Calculated properties

When a Ni_Zn (q = 0) center (next to 10 Zn) in YNiZn11 (P-1, No. 2) (26-atom cell, from the pure elements) is calculated with r2SCAN, the defect formation energy is -0.4 eV. We ran PET-OMat-S (machine-learned potential) on a Hf_Al (q = 0) center in Hf3AlN2 (P6_3/mmc, No. 194) (48-atom cell, from the pure elements) and found that its defect formation energy is 0.7 eV.